{"formula": "SrZn2P2", "sg": "P-3m1, No. 164", "case": "(11-20)-oriented surface, 6.1 Å thick", "xc": "DFT-PBEsol", "CBM depth below vacuum [eV]": 3.13}